mBEEF gives orthorhombic CuInTe₂ (copper indium ditelluride) (space group Pmn2₁) (remark: doubtful: the cell isn't fully relaxed) a relative energy vs. the I4̄2d polymorph of 51.48 meV per atom.